First-principles data

- strontium selenite(100) (space group Pnma, #62), 18.7 Å thin film: HSE06 ionization energy 6.44 eV